Simulation summary

crystal & system & theory & remark & initial-state Zn 1s binding-energy shift (relative to its element's mean in the defect-free film) [eV] & initial-state Zn 1s binding-energy shift (relative to the same atom without the defect) [eV] \\
\hline
low-density non-crystalline InGaZnO4 (mass density 4.75 g/cm³) & Zn atom (bonded to 4 O; 2.78 Å from the defect) at an O vacancy (charge 0; the missing O was bonded to 1 Ga and 2 Zn; nearest metals Ga at 1.5 Å, Zn at 1.7 Å, Zn at 2.8 Å, In at 3.1 Å and Ga at 3.6 Å) & DFT (r2SCAN) & not checked against measurements; a learned potential made the glass; with the core hole its sign may differ & -0.05 & 0.41 \\